DFT results

1. ordered GaP0.25As0.75 (P-4m2, no. 115), N_P, substitution level 1/4: DFT (LDA) (remark: doubtful: it includes the strain energy of another functional's geometry) substitution energy 0.76 eV